DFT (r2SCAN) gives an O atom (bonded to 3 In and 1 Ga; 3.74 Å from the defect) at an O vacancy (charge +2; the missing O was bonded to 4 In; nearest metals In at 1.8 Å, In at 2.3 Å, In at 2.5 Å, In at 2.8 Å and Ga at 3.5 Å) in amorphous InGaO_x (In/Ga = 2/1) (remark: not checked against measurements; a learned potential made the glass; includes a lasting rearrangement of the glass; without the cell's charged background, about 0.2 eV higher per unit of positive charge; with the core hole its sign may differ) a ΔE<sub>B</sub>(O 1s, initial state) with respect to the pristine-film O average of 0.27 eV and a defect-induced initial-state shift in the O 1s binding energy of the same atom of 0.00 eV.
DFT (r2SCAN) gives an O atom (of a hydroxyl; neighbours Ga at 1.86 Å (which has 4 O), In at 2.26 Å (5 O); H at 0.986 Å; 0.99 Å from the defect) at interstitial H (charge -1; as a hydroxyl; nearest metals Ga at 2.4 Å, In at 2.7 Å, Ga at 2.8 Å, Ga at 3.1 Å and Ga at 3.2 Å) in amorphous InGaO_x (In/Ga = 1/2) (remark: not checked against measurements; a learned potential made the glass; metals trap two of the electrons, and in HSE06 such forms are almost never as stable as charge +1; includes a lasting rearrangement of the glass; without the cell's charged background, about 0.2 eV higher per unit of positive charge; with the core hole its sign may differ) a ΔE<sub>B</sub>(O 1s, initial state) with respect to the pristine-film O average of 0.26 eV and a defect-induced initial-state shift in the O 1s binding energy of the same atom of -0.14 eV.
DFT (r2SCAN) gives an O atom (neighbours Ga at 1.88 Å (which has 4 O), Zn at 2.09 Å (4 O), In at 2.21 Å (5 O), Ga at 2.23 Å (5 O); 2.1 Å from the defect) at an O vacancy (charge +2; the missing O was bonded to 1 In and 2 Ga; nearest metals In at 2.0 Å, Ga at 2.3 Å, Ga at 2.5 Å, Ga at 3.5 Å and Ga at 3.7 Å) in amorphous InGaZnO_x (In/Ga/Zn molar ratio 2/3/1) (remark: not checked against measurements; a learned potential made the glass; includes a lasting rearrangement of the glass; without the cell's charged background, about 0.2 eV higher per unit of positive charge; with the core hole its sign may differ) a ΔE<sub>B</sub>(O 1s, initial state) with respect to the pristine-film O average of 1.48 eV and a defect-induced initial-state shift in the O 1s binding energy of the same atom of 0.39 eV.
DFT (r2SCAN) gives an O atom (bonded to 4 Zn; 3.01 Å from the defect) at an O vacancy holding one H (charge +1; as H on metal; the missing O was bonded to 5 Zn; nearest metals Zn at 2.1 Å, Zn at 2.1 Å, Zn at 2.4 Å, Zn at 2.4 Å and Zn at 2.8 Å) in amorphous GaZnO_x (Ga/Zn = 1/5) (remark: not checked against measurements; a learned potential made the glass; without the cell's charged background, about 0.2 eV higher per unit of positive charge; with the core hole its sign may differ) a ΔE<sub>B</sub>(O 1s, initial state) with respect to the pristine-film O average of -0.12 eV and a defect-induced initial-state shift in the O 1s binding energy of the same atom of -0.02 eV.
DFT (r2SCAN) gives an O atom (bonded to 1 In, 2 Ga and 1 Zn; 3.35 Å from the defect) at an O vacancy (charge 0; the missing O was bonded to 2 Ga and 1 Zn; nearest metals Ga at 1.6 Å, Zn at 1.7 Å, Ga at 2.2 Å, Ga at 2.6 Å and In at 3.3 Å) in amorphous InGaZnO_x (In/Ga/Zn molar ratio 1/4/1) (remark: not checked against measurements; a learned potential made the glass; with the core hole its sign may differ) a ΔE<sub>B</sub>(O 1s, initial state) with respect to the pristine-film O average of 0.04 eV and a defect-induced initial-state shift in the O 1s binding energy of the same atom of -0.06 eV.
DFT (r2SCAN) gives an O atom (bonded to 3 In and 1 Ga; 3.08 Å from the defect) at an O vacancy with one H 2.3 Å away (charge -1; as H on metal; the missing O was bonded to 2 In and 2 Ga; the metals nearest to the vacant site are In at 1.8 Å, Ga at 2.2 Å, In at 2.4 Å, Ga at 2.4 Å and In at 2.8 Å) in amorphous In-Ga-Zn oxide (In:Ga:Zn = 3:2:1) (remark: not checked against measurements; a learned potential made the glass; metals trap two of the electrons, and in HSE06 such forms are almost never as stable as charge +1; without the cell's charged background, about 0.2 eV higher per unit of positive charge; with the core hole its sign may differ) a ΔE<sub>B</sub>(O 1s, initial state) with respect to the pristine-film O average of 0.20 eV and a defect-induced initial-state shift in the O 1s binding energy of the same atom of 0.12 eV.